With r2SCAN, we obtain for hexagonal Hf3 N4 Y1 (P6$_{3}$/mmc) a formation energy of -1.91 eV per atom.